- Nd7Mn9O28 (space group Pm): r2SCAN shear modulus 101 GPa, Young's modulus 257 GPa
- CsCdIBr₂ (space group P4/mmm): r2SCAN shear modulus 13 GPa, Young's modulus 33 GPa
- Sr₂NdO₃ (space group Immm): r2SCAN+rVV10 shear modulus 69 GPa, Young's modulus 171 GPa
- Hf2MoO6 (space group Pbcn): r2SCAN+U shear modulus 82 GPa, Young's modulus 218 GPa
- MgV₂O₄ (space group I4₁/amd): r2SCAN shear modulus 67 GPa, Young's modulus 178 GPa
- MgZn₄S₅ (space group I4̄): r2SCAN shear modulus 32 GPa, Young's modulus 83 GPa
- Mg₃ZnSb₈ (space group C222): r2SCAN+rVV10 shear modulus 15 GPa, Young's modulus 39 GPa
- CaBeGe (space group P6₃/mmc): r2SCAN shear modulus 56 GPa, Young's modulus 131 GPa
- YTa₂O₅N (space group P2₁): r2SCAN shear modulus 96 GPa, Young's modulus 248 GPa
- SrIn₂AsP (space group P3̄m1): r2SCAN+rVV10 shear modulus 36 GPa, Young's modulus 88 GPa
- BeSiN₂ (space group P4̄m2): r2SCAN+rVV10 shear modulus 194 GPa, Young's modulus 463 GPa
- DyCu₂BS₄ (space group P3₁21): r2SCAN shear modulus 42 GPa, Young's modulus 110 GPa
- Cs3NiO2(O2) (space group P-1): r2SCAN+U shear modulus 10 GPa, Young's modulus 26 GPa
- CuCo2AuO4 (space group R-3m): r2SCAN+U shear modulus 77 GPa, Young's modulus 206 GPa
- Mg₃Ti₅N₈ (space group R3̄m): r2SCAN shear modulus 190 GPa, Young's modulus 451 GPa
- PaO₂Br (space group Cmcm): r2SCAN shear modulus 25 GPa, Young's modulus 63 GPa
- Ag₂Ni₃Mn₃FePt(AsO₄)₂(PO₄)₄ (space group P1): r2SCAN+U shear modulus 48 GPa, Young's modulus 128 GPa
- CuPt₂SnO₇ (space group P1̄): r2SCAN+U shear modulus 69 GPa, Young's modulus 184 GPa
- MgGaSbSe (space group Pmn21): r2SCAN+rVV10 shear modulus 23 GPa, Young's modulus 61 GPa
- Ca₂La(O₂)₂F₃ (space group Cmcm): r2SCAN shear modulus 41 GPa, Young's modulus 108 GPa
- Cd₂TiNbO₆ (space group R3̄): r2SCAN shear modulus 31 GPa, Young's modulus 86 GPa
- LaBi3Sn3Se3S9 (space group R3c): r2SCAN shear modulus 17 GPa, Young's modulus 44 GPa
- LaMg₂NbN₄ (space group Pnma): r2SCAN shear modulus 42 GPa, Young's modulus 112 GPa
- Ga4Ge3SiSe4 (space group P-3m1): r2SCAN+D4 shear modulus 24 GPa, Young's modulus 59 GPa